Q: What does r2SCAN give for MgTa2Mn (C2/m, no. 12)?
A: The net magnetic moment μ is 0.00 μB/atom.

Q: What does r2SCAN give for TmNiP (P63/mmc, no. 194)?
A: The average volume per atom is 16.1 Å³ per atom.